First-principles data

hydroxylated β-Ga2O3(010), with 5.8 terminal OH and 5.8 bridging OH per nm², reaction O-H* + Ga(iPr)3 → O-Ga(iPr)2* + C3H8 (first ligand exchange), 1.37 nm² cell; r2SCAN+rVV10; Ga-O bond length of the newly formed bond in the product: 1.89 Å